{"compound": "Ta8Co", "space_group": "I4/mmm", "system": "(110) surface, 13.5 Å film", "method": "PBEsol", "surface energy [J/m²]": 2.73}
{"compound": "(10-10) trititanium aluminide surface", "space_group": "No. 194", "system": "9.9 Å slab", "method": "PBEsol", "surface energy [J/m²]": 2.24}
{"compound": "Ca2GeS4", "space_group": "Fddd", "system": "(001) surface, 11.3 Å film", "method": "PBEsol", "surface energy [J/m²]": 0.41}
{"compound": "MgCd2Hg2S5", "space_group": "Imm2", "system": "(100) surface, 6.2 Å film", "method": "PBEsol", "surface energy [J/m²]": 0.42}
{"compound": "(10-10) La3Rh2CuIn3 surface", "space_group": "No. 189", "system": "6.5 Å slab", "method": "PBEsol", "surface energy [J/m²]": 1.15}
{"compound": "(10-10) PbCdSe2 surface", "space_group": "No. 186", "system": "7.3 Å slab", "method": "PET-OMat-S (machine-learned potential)", "surface energy [J/m²]": 0.09}
{"compound": "(110) Ga2SiS surface", "space_group": "No. 122", "system": "5.9 Å slab", "method": "r2SCAN", "surface energy [J/m²]": 0.82}
{"compound": "(001) TaNbN surface", "space_group": "No. 11", "system": "10.8 Å slab", "method": "optB88-vdW", "surface energy [J/m²]": 3.14}